GaPTeS3 (P1) by r2SCAN+rVV10 -> bandgap pressure coefficient αP -152 meV/GPa, calculated band gap volume deformation potential 3.59 eV, calculated logarithmic volume derivative of the minimum direct bandgap 1.50 eV, hydrostatic bulk modulus 23.6 GPa
Mn2TiS6 (C2/m) by r2SCAN+rVV10 -> bandgap pressure coefficient αP -86.9 meV/GPa, calculated band gap volume deformation potential 2.62 eV, calculated logarithmic volume derivative of the minimum direct bandgap 2.62 eV, logarithmic derivative of the magnetic moment with respect to volume 0.25, hydrostatic bulk modulus 30.2 GPa
C10H8CoN8O2 (P-1) by r2SCAN+rVV10 -> bandgap pressure coefficient αP -20.3 meV/GPa, calculated band gap volume deformation potential 0.35 eV, calculated logarithmic volume derivative of the minimum direct bandgap 0.18 eV, logarithmic derivative of the magnetic moment with respect to volume -0.02, hydrostatic bulk modulus 17.5 GPa
BaYFe4O7 (C2) by r2SCAN+U -> bandgap pressure coefficient αP 13.2 meV/GPa, calculated band gap volume deformation potential -1.57 eV, calculated logarithmic volume derivative of the minimum direct bandgap -1.62 eV, logarithmic derivative of the magnetic moment with respect to volume 0.10, hydrostatic bulk modulus 119 GPa